Computed values

formula; space group; system; method; remark; surface energy σ [J/m²]
zinc-blende CuCl(110); F-43m, No. 216; 9.4 Å thick layer; r²SCAN; -; 0.1
Ti-Nb-Ga compound TiNbGa2; Pmmm, No. 47; (110)-oriented surface, 11.4 Å thick layer; PW91; doubtful: it includes the strain energy of another functional's geometry; 1.4
niobium vanadium nitride (Nb2VN3); Pmn21, No. 31; (100)-oriented surface, 4.4 Å thick layer; GGA-PBEsol; doubtful: it includes the strain energy of another functional's geometry; 3.3
ordered ZnSe0.5S0.5(11-20); P3m1, No. 156; 5.8 Å thick layer; GGA-PBEsol; -; 0.4
cadmium mercury telluride (CdHg2Te3); Imm2, No. 44; (010)-oriented surface, 20.8 Å thick layer; PET-OMat-S+D3(BJ) (machine-learned potential); -; 0.3
hexagonal CdTe(11-20); -; 6.9 Å thick layer; optB88-vdW; -; 0.3
CoNiGeSi(110); Pmm2, No. 25; 6.7 Å thick layer; GGA-PBEsol; -; 1.3
beryllium zinc oxide (Be3ZnO4); Amm2, No. 38; (010)-oriented surface, 6.8 Å thick layer; MACE-MPA-0 (machine-learned potential); -; 2.6